DFT results

1. KMnTe2 (I-4m2), (100) surface, 8.5 Å film: vdW-DF-C09 (remark: doubtful: it includes the strain energy of another functional's geometry) γ<sub>surf</sub> 0.42 J/m²
2. Mg5Pt2 (C2/c), (001) surface, 11.2 Å film: r²SCAN+D3(BJ)+SOC (remark: doubtful: it includes the strain energy of another functional's geometry) γ<sub>surf</sub> 1.58 J/m²
3. SrMgSn (Pnma), (001) surface, 13.1 Å film: SevenNet-l3i5 (machine-learned potential) γ<sub>surf</sub> 0.51 J/m²
4. Pd<sub>2</sub>ZnIn (Fm-3m, cubic), (110) face, d<sub>slab</sub> = 4.4 Å: r²SCAN+D3(BJ) γ<sub>surf</sub> 1.38 J/m²
5. YScAg<sub>4</sub> (P4/mmm, tetragonal), (110) face, d<sub>slab</sub> = 10.1 Å: PET-OMAD-S (machine-learned potential) γ<sub>surf</sub> 1.06 J/m²
6. PbTiO<sub>3</sub> (C2/m, monoclinic), (010) face, d<sub>slab</sub> = 7.6 Å: HSE06 hybrid DFT γ<sub>surf</sub> 0.44 J/m²
7. Pb<sub>2</sub>SnS<sub>2</sub>Te (P-3m1, trigonal), (10-10) face, d<sub>slab</sub> = 7.4 Å: r2SCAN meta-GGA γ<sub>surf</sub> 0.20 J/m²
8. NaAlPo<sub>2</sub> (I4/mcm, tetragonal), (101) face, d<sub>slab</sub> = 8.0 Å: PET-MAD-S 1.6+D3(BJ) (machine-learned potential) γ<sub>surf</sub> 0.51 J/m²
9. MgTl2SiSe4 (I-42m), (100) surface, 11.9 Å film: AM05 γ<sub>surf</sub> 0.15 J/m²
10. CaZn (R-3m, rhombohedral), (11-20) face, d<sub>slab</sub> = 6.5 Å: HSEsol (remark: doubtful: it includes the strain energy of another functional's geometry) γ<sub>surf</sub> 0.77 J/m²
11. Ta<sub>5</sub>Mo<sub>4</sub>Pt (P4/mmm, tetragonal), (101) face, d<sub>slab</sub> = 12.6 Å: optB88-vdW (remark: doubtful: it includes the strain energy of another functional's geometry) γ<sub>surf</sub> 3.15 J/m²
12. Ir4CuAl5 (P4/mmm), (110) surface, 4.2 Å film: HSE06 hybrid DFT (remark: doubtful: it includes the strain energy of another functional's geometry) γ<sub>surf</sub> 2.17 J/m²